- outward diffusion of H at the Ru(0001) surface, 1.7 H atoms/nm², from its most stable site up to 2.15 Å deep to that on the surface: BEEF-vdW on rescaled rev-vdW-DF2 geometries overall barrier (without zero-point energy) 0.02 eV
- a-SiO$_{2}$ (4.1 OH/nm²), reaction O-H* + Hf(NMe2)4 → O-Hf(NMe2)3* + HNMe2 (Hf(NMe2)4 = tetrakis(dimethylamido)hafnium) at a full inhibitor layer of 1,3-dimethylimidazol-2-ylidene (bound by IMe + H* → C5H9N2*; 0.7 per nm²), 1.45 nm² cell, gas at 10 Pa: transition-state theory on HSE06-D3(BJ)//r2SCAN+rVV10 (remark: not checked against measurements; from a constrained structure, not a true saddle; one patch of a glass that a learned potential made; the slab has a lower form; with estimated vibrations) Arrhenius activation energy of the reaction from the adsorbed state (250 °C) 0.65 eV, log10 of the rate constant of the reaction from the adsorbed state in s⁻¹ (250 °C) 6.8, log10 of the reverse rate constant in s⁻¹ (250 °C) -0.9, log10 of the reaction probability per collision (250 °C) -3.9
- hydrogen at the coincidence-lattice interface between the (111) face of Rh and the (001) face of TiN, one solute atom per 1.00 nm², matched at 16:11 surface cells, rotated by 4.3°, TiN strained by 2.4% and -0.8%: DFT (PBEsol) (remark: the same calculation in r2SCAN missed its lab check; an idealized interface, with no sites tried inside the TiN) Rice-Wang change in the work of separation per solute atom (negative if embrittling) (solute on the Rh fracture surface) -0.55 eV
- first intermediate (INT1) of the Si(NH$_{2}$)$_{3}$-CH$_{2}$SiH$_{3}$ + HF$_{2}$⁻ reaction in water (Si–C bond cleavage, cluster model of SiCN), 3 further explicit waters, etchant at 1 mol/L, associative path; at this point: adduct: ωB97M-V/SMD//B3LYP-D4 Si-C Wiberg bond order (bond to the leaving group) 0.74, intrinsic atomic orbital charge on the central Si 1.71 e, intrinsic atomic orbital charge on the leaving C -1.11 e, Si-F Wiberg bond order (new bond) 0.47
- MoOCl$_{4}$/Si$_{2}$H$_{6}$ thermal ALD of MoSi$_{2}$ (MoOCl$_{4}$ dosed first) on Si-terminated t-MoSi$_{2}$(112) (t = tetragonal), doses: 10 Pa for 2 s then 100 Pa for 10 s, with 5 s purges: a mean-field microkinetic model on r2SCAN+rVV10//rev-vdW-DF2 (worse than guessing on published processes) (remark: this model missed its lab check; some by-products' volatility is assumed; saturation is unsure, as dense layers rebuild the surface; no growth of MoSi2, with solid SiO2 favoured; that may be false, as this functional puts deposition too far uphill) net Mo growth per cycle (100 °C) 0.00 atoms/nm², net Si growth per cycle (100 °C) 0.00 atoms/nm², net Mo growth per cycle (200 °C) 0.00 atoms/nm², net Si growth per cycle (200 °C) 0.00 atoms/nm², net Mo growth per cycle (300 °C) 0.00 atoms/nm², net Si growth per cycle (300 °C) 0.00 atoms/nm²
- monoclinic HfO$_{2}$ (P2$_{1}$/c), interstitial boron atom ($\mathrm{B_{i}}$), net spin 0 μB at charge +3 and 1 μB at charge +2, in a metastable form at charge +2: HISS (remark: one charge is never the lowest (negative U); the host also self-traps holes; such values missed their lab check) vertical emission energy if radiative (hole capture at charge +2) 4.49 eV
- CH$_{3}$CH$_{2}$OH(a) → CH$_{2}$CH$_{2}$OH(a) + H(a) on the Cu(111) facet: harmonic transition-state theory on RPBE//rev-vdW-DF2 log10 of the backward rate constant in s⁻¹ (300 °C, per site at unit coverages) 7.0, log10 of the reaction probability per collision from the gas (300 °C) -20.1
- amorphous indium gallium zinc oxide with an atomic ratio of In:Ga:Zn = 4:1:1, O atom (bonded to 4 In; 2.86 Å from the defect) at an O vacancy (charge +2; the missing O was bonded to 3 In and 1 Zn; nearest metals Zn at 2.1 Å, In at 2.4 Å, In at 2.7 Å, In at 2.8 Å and Ga at 3.2 Å): DFT (r2SCAN) (remark: such values missed their lab check; a learned potential made the glass; includes a lasting rearrangement of the glass) quadrupole coupling C_Q of ¹⁷O -1.00 MHz, field-gradient asymmetry η 0.36
- eta-TiNi$_{3}$ (P6$_{3}$/mmc), r2SCAN structure: LAK product ρλ of resistivity and mean free path (constant mean free path, along a) 73.6 ×10⁻¹⁶ Ω m², product ρλ of resistivity and mean free path (constant mean free path, along c) 39.4 ×10⁻¹⁶ Ω m², product ρλ of resistivity and mean free path (constant mean free path, from the conductivity's mean over directions) 57.1 ×10⁻¹⁶ Ω m²
- gas-phase reaction Hf(NMe2)3(O2CH) → HfH(NMe2)3 + CO2: transition-state theory on ωB97M-V//PBE0-D3(BJ) (remark: not checked against measurements) log10 of the high-pressure rate constant in s⁻¹ (200 °C) -7.1, log10 of the high-pressure rate constant in s⁻¹ (300 °C) -3.5, log10 of the high-pressure rate constant in s⁻¹ (400 °C) -1.0
- free pair of neutral sodium and chromium atoms, lowest electronic state found: scalar-relativistic r2SCAN highest occupied orbital energy (0.45 Å apart) -4.22 eV, highest occupied orbital energy (0.5 Å apart) -4.54 eV, highest occupied orbital energy (0.6 Å apart) -4.68 eV, highest occupied orbital energy (0.7 Å apart) -4.56 eV, highest occupied orbital energy (0.8 Å apart) -4.29 eV, highest occupied orbital energy (0.9 Å apart) -4.24 eV
- β-Si$_{3}$N$_{4}$(0001) (NH$_{2}$: 6.0 nm⁻², NH: 6.0 nm⁻²), loss peak (mostly the N-H stretch of hydrogen-bonded NH2 bonded to two Si; the higher in wavenumber of 2 such) in the infrared difference spectrum (after less before, reacting groups only, field normal to the surface, 20 cm-1 line width) of the step N-MoCl4* + NH3 → N-MoCl3(NH2)* + HCl (earlier: MoCl5 binds at N-H and loses Cl as HCl; one surface proton had also moved), 1.5 nm² cell: r2SCAN+rVV10 (remark: not checked against measurements; the product may have lower forms) infrared intensity lost (per cell, as that of one line of the same height) 93 km/mol
- 3C-SiC, cadmium substitutional on carbon (CdC): r2SCAN with HSE06 band edges (remark: a lower state may be missing; an unsure finite-size correction) zero phonon line (hole capture at charge +2) 1.15 eV, relaxation energy (hole capture at charge +2) 0.21 eV, mean phonon energy (hole capture at charge +2) 69 meV, classical barrier to nonradiative capture (hole capture at charge +2) 1.03 eV, emission width at 300 K (hole capture at charge +2) 0.31 eV
- P(ads) as an atomic adsorbate on Si-terminated TaSi$_{2}$(10$\bar{1}$2): optB88-vdW//rev-vdW-DF2 (remark: the same calculation in rev-vdW-DF2 missed its lab check) formation energy (against PH3(g) and H2(g)) -1.37 eV
- B-doped wurtzite GaN with B on 16.7% of cation sites, (0001) film at -1% biaxial strain, one quasi-random Ga40B8N48 cell, uniform polarization reversal through the layered hexagonal structure: DFT (PBEsol) (remark: the same calculation in r2SCAN+rVV10 missed its lab check; real films switch at far lower fields) intrinsic coercive field from the path's steepest slope (forward) 40.8 MV/cm, intrinsic coercive field from the path's steepest slope (backward) 39.3 MV/cm
- reactant-side complex (gas-phase ligand exchange, Pt(CH$_{2}$CHCH$_{2}$)$_{2}$ + Zn(C$_{2}$H$_{5}$)$_{2}$ → Pt(CH$_{2}$CHCH$_{2}$)(C$_{2}$H$_{5}$) + Zn(CH$_{2}$CHCH$_{2}$)(C$_{2}$H$_{5}$)), singlet: r2SCAN-D4//ωB97X-D3(BJ) (remark: not checked against measurements) enthalpy at 298 K relative to the separated reactants -39.5 kJ/mol
- SiO$_{2}$ on strained Si$_{0.75}$Ge$_{0.25}$(001) lattice-matched in plane to Si, O atom (bonded to 1 Si at 1.53 Å; 0.0 Å from the defect's centre; 5.4 Å into the amorphous SiO2 from the interface) at an O dangling bond (backed by one Si) (charge -1; 5.5 Å into the amorphous SiO2 from the interface) in a stack: PBEsol ΔSCF on HSE06 geometries (remark: atoms' shifts narrowly missed their lab check; one small model of the interface; the alloy is an ordered stand-in) core-level O 1s binding-energy shift (relative to the same atom without the defect) -4.96 eV, initial-state part of the O 1s shift (relative to the same atom without the defect) -4.05 eV, final-state (screening) part of the O 1s shift (relative to the same atom without the defect) -0.91 eV
- the gas-phase dissociation Ir(NH2)⁺ → Ir + NH2⁺: ωB97M-V//ωB97X-D3(BJ) (remark: not checked against measurements) dissociation energy at 0 K 6.17 eV
- gas-phase dissociation GaCl2(OSiMe3)⁺ → GaCl(OSiMe3)⁺ (rearranged) + Cl: ωB97M-V//ωB97X-D3(BJ) (remark: not checked against measurements) dissociation energy at 0 K 0.90 eV
- cluster of 6 Au atoms on the bare TiC(100) surface, unreacted with the surface: RPBE (remark: the same calculation in r2SCAN+rVV10 missed its lab check) energy of the heaped or upright form less the flat-lying form -0.78 eV
- gas-phase dissociation SnCl2(NCMe)⁻ (in loosely held pieces) → SnCl2⁻ + MeCN, NCMe: acetonitrile: ωB97M-V//ωB97X-D3(BJ) (remark: not checked against measurements) dissociation energy at 0 K 0.52 eV
- one N atom replacing one O atom in amorphous In-Ga oxide (In:Ga atomic ratio 1:2), at an O site originally bonded to Ga at 1.89 Å, Ga at 2.10 Å, In at 2.21 Å, In at 2.24 Å, Fermi level at the conduction band minimum, against ½N2 and ½O2: DFT (r2SCAN) (remark: a learned potential made the glass; not checked against measurements, and a related check on crystals missed; one site in one model) formation energy (charge +1) 5.04 eV, formation energy (charge -1) 3.75 eV
- amorphous indium gallium zinc oxide with an atomic ratio of In:Ga:Zn = 1:1:4, Zn atom (bonded to 4 O at 1.86 to 2.03 Å), defect-free, quenched sample 2: LAK on r2SCAN geometries (remark: such values missed their lab check; a learned potential made the glass) quadrupole coupling C_Q of ⁶⁷Zn -22.6 MHz
- dissociative (e,2e) reaction of gas-phase As(O)H$_{2}$ leading to neutral As(O)H and the H⁺ ion: PBE0-D3(BJ)//ωB97X-D3(BJ) (remark: not checked against measurements) thermochemical threshold energy at 0 K 15.42 eV
- complexation reaction [Ce(H$_{2}$O)$_{8}$]³⁺ + C$_{6}$H$_{4}$O$_{2}$²⁻ = [Ce(C$_{6}$H$_{4}$O$_{2}$)(H$_{2}$O)$_{6}$]⁺ + 2 H$_{2}$O in water, ligand, in any protonation state: catecholate: r2SCAN-D4/SMD//B3LYP-D4 with 12 explicit outer waters (remark: the same calculation in ωB97M-V/SMD missed its lab check; the method's mean absolute error on like measurements is 1.9 log units; Ce's f orbital was held fixed, which can move it by several kJ/mol) log10 of the binding constant at 25 °C 13.9
- yttrium aluminum garnet (Y$_{3}$Al$_{5}$O$_{12}$), interstitial tungsten atom ($\mathrm{W_{i}}$): hybrid DFT (HSE06) (remark: a lower state may be missing; spin-orbit coupling matters here, and is left out; less sure for a partly filled d or f shell; an unsure finite-size correction; the host's gap may be too narrow; this method missed its lab check) transition level above valence band (+6/+5) 1.24 eV, transition level below conduction band (+6/+5) 5.06 eV
- RhSi (Pnma), cobalt substitutional on silicon (CoSi): DFT (r2SCAN) (remark: not checked against measurements) formation energy relative to that of Co's most stable site (extreme Rh-rich limit, where a native defect costs no energy) 0.00 eV, formation energy relative to that of Co's most stable site (extreme Si-rich limit, where a native defect costs no energy) 4.56 eV, formation energy relative to that of Co's most stable site (chemical potentials midway between their two extremes) 1.46 eV
- amorphous InGaZnO$_{4}$, Zn atom (bonded to 4 O; 3.63 Å from the defect) at interstitial H (charge +1; as a hydroxyl; nearest metals Ga at 2.5 Å, Zn at 2.5 Å, Zn at 2.7 Å, Ga at 2.8 Å and Ga at 3.0 Å): HSE06 on r2SCAN geometries (remark: such values missed their lab check; a learned potential made the glass; includes a lasting rearrangement of the glass; the sign means little, as η is near 1) quadrupole coupling C_Q of ⁶⁷Zn -20.2 MHz
- clean Rh(111) surface after uptake of 1.3 H atoms/nm², 0.75 nm² cell: r2SCAN+rVV10 (remark: from a provisional projection; its electronic state is in doubt; r2SCAN+rVV10's magnetism here may be an artefact) mean H-Rh ICOHP (added H bonded to 3 Rh, in an fcc hollow) -1.64 eV, mean H-Rh bond order ICOBI (added H bonded to 3 Rh, in an fcc hollow) 0.24
- rock-salt Ga$_{0.75}$Sc$_{0.25}$N doped with 4.17 at.% Lu (cation basis), stress-free, one quasi-random Ga34Sc12Lu2N48 cell: DFT-LDA (remark: the same calculation in r2SCAN+rVV10 missed its lab check) energy relative to the wurtzite phase 402.4 meV per formula unit
- wurtzite Al0.75Sc0.25N with Ga on 16.7% of the cation sites, (0001) film at -3% biaxial strain, one quasi-random Al28Sc12Ga8N48 cell: DFT (PBEsol) (remark: the same calculation in r2SCAN+rVV10 missed its lab check) electromechanical coupling kt² 4.5 %
- [Cu(H$_{2}$PO$_{4}$)(H$_{2}$O)$_{3}$]⁰(aq), roughly tetrahedral, singlet, ligand bound by 1 phosphoryl O, protonated at phosphoryl O ×2; ligand, in any protonation state: phosphate: B3LYP-D4/C-PCM with no outer waters O-H bond length of the most positive H 0.973 Å, zero-point energy 291.2 kJ/mol, coordination number of Cu 4